Within r2SCAN+rVV10, Ir cluster with 6 atoms on Co(0001) (lowest form found, unreacted with the surface) (remark: this method missed its lab check; a larger cell may hold a lower, longer shape) is found to have a binding energy per atom against isolated adatoms (positive if bound) of 0.69 eV, an energy per atom relative to the bulk metal of 1.04 eV, a binding energy per atom against free atoms (positive if bound) of 6.54 eV and an energy to split into adsorbed clusters of 3 and 3 atoms of 2.32 eV.
Within r2SCAN+rVV10, the clean distorted cubic TaN(100) surface with an adsorbed Ni_3 cluster (lowest form found, unreacted with the surface) (remark: this method missed its lab check; the slab's magnetism may be an artefact; a soft, vacancy-free slab, unlike the real crystal) is found to have a binding energy per atom against isolated adatoms (positive if bound) of 0.57 eV, an energy to detach one atom as an isolated adatom of 0.70 eV, an energy per atom relative to the bulk metal of 1.11 eV and a binding energy per atom against free atoms (positive if bound) of 3.74 eV.